{"compound": "CaNiGe", "space_group": "P4/nmm", "method": "r2SCAN+rVV10", "density of electronic states g(E) within roughly 0.4 eV on either side of the Fermi level [states/eV per atom]": 0.709}